Computed values

| formula | space group | experiment | method | formation energy from the elements [eV atom⁻¹] |
|---|---|---|---|---|
| KHF2 | Fmm2 | KHF2 (I4/mcm): formation enthalpy = -927.7 kJ/mol (298.15 K) | r²SCAN | -2.41 |